[DFT (r2SCAN)] Ag4Au3Zn (#71): per-atom electron population of the occupied Ag(4d) states = 9.9, occupied Ag 4d band centre relative to E_F = -4.78 eV, per-atom electron population of the occupied Au(5d) states = 9.8, occupied Au 5d band centre relative to E_F = -4.51 eV, per-atom electron population of the occupied Zn(3d) states = 10, occupied Zn 3d band centre relative to E_F = -7.74 eV
[DFT (r2SCAN)] CFO3RbSr (#187): per-atom electron population of the occupied F(2p) states = 5.8, mean energy of the filled fluorine 2p states measured from the valence band edge = -2.81 eV
[r2SCAN+rVV10] C6H9NO7S (P-1): per-atom electron population of the occupied N(2p) states = 2.0, mean energy of the filled nitrogen 2p states measured from the valence band edge = -7.16 eV, per-atom electron population of the occupied S(3p) states = 1.5, mean energy of the filled sulfur 3p states measured from the valence band edge = -6.41 eV
[DFT (r2SCAN)] LaO6Se2Tl (#15): per-atom electron population of the occupied La(4f) states = 0.2, mean energy of the filled lanthanum 4f states measured from the valence band edge = -2.07 eV, per-atom electron population of the occupied Se(4p) states = 2.1, mean energy of the filled selenium 4p states measured from the valence band edge = -4.74 eV, per-atom electron population of the occupied O(2p) states = 4.8, mean energy of the filled oxygen 2p states measured from the valence band edge = -2.46 eV
[DFT (r2SCAN)] CaZn2F6 (C2/m): per-atom electron population of the occupied Zn(3d) states = 10, mean energy of the filled zinc 3d states measured from the valence band edge = -2.86 eV, per-atom electron population of the occupied F(2p) states = 5.8, mean energy of the filled fluorine 2p states measured from the valence band edge = -2.55 eV
[DFT (r2SCAN)] AlGaSc3 (#63): per-atom electron population of the occupied Al(3p) states = 2.4, occupied Al 3p band centre relative to E_F = -2.35 eV
[DFT (r2SCAN)] LaCo2PN (Cmcm): per-atom electron population of the occupied La(5d) states = 1.9, occupied La 5d band centre relative to E_F = -3.34 eV, per-atom electron population of the occupied La(4f) states = 0.3, occupied La 4f band centre relative to E_F = -2.18 eV, per-atom electron population of the occupied Co(3d) states = 7.7, occupied Co 3d band centre relative to E_F = -2.42 eV
[DFT (r2SCAN)] C2InTeTi4 (#187): per-atom electron population of the occupied C(2p) states = 3.4, occupied C 2p band centre relative to E_F = -3.51 eV, per-atom electron population of the occupied Te(5s) states = 1.7, occupied Te 5s band centre relative to E_F = -12.83 eV, per-atom electron population of the occupied Te(5p) states = 4.4, occupied Te 5p band centre relative to E_F = -4.61 eV
[DFT (r2SCAN)] Fe3GaLa3 (#63): per-atom electron population of the occupied Ga(4s) states = 1.3, occupied Ga 4s band centre relative to E_F = -6.56 eV, per-atom electron population of the occupied Ga(4p) states = 2.5, occupied Ga 4p band centre relative to E_F = -2.06 eV
[r2SCAN+rVV10] As2MnRa2 (#72): per-atom electron population of the occupied Mn(3d) states = 5.5, mean energy of the filled manganese 3d states measured from the valence band edge = -2.77 eV, per-atom electron population of the occupied As(4s) states = 1.8, mean energy of the filled arsenic 4s states measured from the valence band edge = -9.54 eV, per-atom electron population of the occupied As(4p) states = 4.8, mean energy of the filled arsenic 4p states measured from the valence band edge = -1.55 eV
[DFT (r2SCAN)] Au3Ba2In6 (#189): per-atom electron population of the occupied In(5p) states = 2.2, occupied In 5p band centre relative to E_F = -2.78 eV
[DFT (r2SCAN)] ordered MoAs0.5P1.5 (#8): per-atom electron population of the occupied P(3p) states = 3.3, occupied P 3p band centre relative to E_F = -4.54 eV
[DFT (r2SCAN)] Ge2HfNb2 (#127): per-atom electron population of the occupied Hf(5d) states = 3.0, occupied Hf 5d band centre relative to E_F = -2.44 eV, per-atom electron population of the occupied Nb(4d) states = 4.4, occupied Nb 4d band centre relative to E_F = -2.61 eV, per-atom electron population of the occupied Ge(4s) states = 1.2, occupied Ge 4s band centre relative to E_F = -9.99 eV
[DFT (r2SCAN)] GaGe4La2Rh3 (#115): per-atom electron population of the occupied Ga(4s) states = 1.0, occupied Ga 4s band centre relative to E_F = -7.14 eV, per-atom electron population of the occupied Ga(4p) states = 2.1, occupied Ga 4p band centre relative to E_F = -4.15 eV, per-atom electron population of the occupied Ge(4s) states = 1.3, occupied Ge 4s band centre relative to E_F = -8.99 eV
[DFT (r2SCAN)] YSc3Hf (Pmma): per-atom electron population of the occupied Y(4d) states = 2.4, occupied Y 4d band centre relative to E_F = -1.07 eV, per-atom electron population of the occupied Sc(3d) states = 1.9, occupied Sc 3d band centre relative to E_F = -0.85 eV, per-atom electron population of the occupied Hf(5d) states = 2.9, occupied Hf 5d band centre relative to E_F = -1.01 eV
[DFT (r2SCAN)] AgAl2PtTi2 (#187): per-atom electron population of the occupied Ti(3d) states = 2.9, occupied Ti 3d band centre relative to E_F = -1.78 eV, per-atom electron population of the occupied Pt(5d) states = 8.9, occupied Pt 5d band centre relative to E_F = -4.20 eV, per-atom electron population of the occupied Ag(4d) states = 9.7, occupied Ag 4d band centre relative to E_F = -5.98 eV